{"compound": "rhombohedral AuAlSe2", "space_group": "#166", "method": "MS2", "remark": "doubtful: it includes the strain energy of another functional's geometry", "formation energy [eV atom⁻¹]": -0.54}
{"compound": "rhombohedral Sc4Ag2AuAl", "space_group": "#166", "method": "PBEsol", "cell volume per atom [A^3/atom]": 19.2}
{"compound": "SrCuSb", "space_group": "P63/mmc", "method": "PET-OMat-S (machine-learned potential)", "formation energy [eV atom⁻¹]": -0.69}
{"compound": "FePd7", "space_group": "Fm-3m", "method": "MEAM (force field)", "incompressibility [GPa]": 187}